Simulation summary

Q: What does Boltzmann transport at a constant relaxation time (r2SCAN's bands fitted to HSE06's, with spin-orbit coupling) give for Sr2PdH4 (space group I4/mmm) (temperature: 600, bands: hse06, doping: 20)?
A: The Seebeck coefficient at 600 K and an electron concentration of 10²⁰ cm⁻³ in the constant relaxation time approximation is -280 μV/K, the transport effective mass of electrons for n = 10²⁰ cm⁻³ at 600 K is 0.46 mₑ, the complexity factor Nv*K* at an electron doping level of 10²⁰ cm⁻³ and T = 600 K is 9.2, the maximum n-type power factor at 600 K (τ = 10 fs) is 63.0 μW/(cm K²), the maximum n-type power factor along the best axis at 600 K (τ = 10 fs) is 94.3 μW/(cm K²) and the best-to-worst-axis S²σ ratio at 600 K, at the electron concentration that maximises the best-axis S²σ is 168.8.

Q: What does r2SCAN+rVV10 give for MgAlF5 (space group C2/c)?
A: The formation energy from the elements is -3.84 eV atom⁻¹.

Q: What does r2SCAN meta-GGA give for Cs6WO6 (space group R-3)?
A: The density is 5.87 g cm⁻³, the energy relative to competing phases is 44 meV/atom and the E_coh per atom is 4.05 eV atom⁻¹.

Q: What does PBEsol with the coupling to phonons give for ThMg2 (space group P63/mmc)?
A: The γ is 12.59 mJ/(mol K²).

Q: What does r2SCAN meta-GGA give for KBaP (space group F-43m)?
A: The density is 3.09 g cm⁻³, the energy relative to competing phases is 15 meV/atom and the E_coh per atom is 2.97 eV atom⁻¹.

Task: estimate the r2SCAN+rVV10, for the best-conducting or the mean polarisation result for SrGaSi (space group P-6m2).
Answer: photon energy at which the interband ε2 reaches 1 for the best-conducting or the mean polarization 0.78 eV and lowest plasmon excitation energy (polarization-averaged or polarized along the best-conducting direction) 12.87 eV

Task: estimate the r2SCAN, for the best-conducting or the mean polarisation result for Th2FeSi3 (space group P6/mmm) (remark: above a zero of ε1 at 0.45 eV that is too damped to count).
Answer: lowest plasmon excitation energy (polarization-averaged or polarized along the best-conducting direction) 15.87 eV

Q: What does r2SCAN meta-GGA give for Pt9Si (space group Cmmm)?
A: The energy width of the hyperbolic regime is 0.00 eV, the C* value in CIELAB colour space is 5, the CIE 1976 lightness (L*) is 86, the colour coordinate a* is 0.00, the color coordinate b* is 5 and the minimum plasma frequency over polarization directions is 4.23 eV.

Task: estimate the r2SCAN+rVV10 result for KTlSnTe5 (space group I4/mcm).
Answer: V/N 33.8 Å3/atom

Task: estimate the HSE06 hybrid DFT result for PbIF (space group P4/nmm).
Answer: formation energy from the elements -1.55 eV atom⁻¹

Task: estimate the Boltzmann equation in PET-MAD, on a structure that the potential relaxed and DFT didn't result for Y2Ge2O7 (space group Fd-3m) (temperature: 300).
Answer: off-diagonal fraction κOD/κL at 300 K (phonon Boltzmann transport, MLFF) 8 %, 4-phonon scattering normalised by total scattering for heat-transporting modes at 300 K (phonon Boltzmann equation, MLFF) 8 % and phonon mean free path at 50% cumulative lattice thermal conductivity at 300 K (BTE, machine-learning potential) 46.4 nm

Task: estimate the r2SCAN+rVV10 result for KYTe2 (space group R-3m).
Answer: density 4.54 g cm⁻³, energy relative to competing phases -161 meV/atom and E_coh per atom 4.22 eV atom⁻¹